PBEsol on HSE06 geometries run on Al0.25Ga0.75N capped with Si3N4 on its polar surfaces, Si dangling bond (backed by three N) (charge +1; 4.9 Å into the amorphous Si3N4 from the interface at the N face (000-1) of Al0.25Ga0.75N; nearest its centre are Si at 0.0 Å, N at 1.6 Å and N at 1.6 Å) in a stack (remark: atoms' shifts narrowly missed their lab check; one small model of the interface) finished: initial-state N 1s BE with the defect minus that without it, for one atom 2.7 Å from the defect center = 0.76 eV, initial-state Si 2p BE with the defect minus that without it, for one atom 2.8 Å from the defect center = 0.55 eV, initial-state Si 2p core-level shift (CLS) in binding energy due to the defect for a single atom at 2.9 Å from its centre (lower in value of 2 inequivalent sites there) = 0.66 eV, defect-induced Si 2p core-level binding energy shift (initial-state approximation, single atom at 2.9 Å from the defect centre, higher-valued of 2 groups there) = 0.74 eV, initial-state N 1s BE with the defect minus that without it, for one atom 3.0 Å from the defect center = 0.57 eV, initial-state N 1s BE with the defect minus that without it, for one atom 3.1 Å from the defect center = 0.57 eV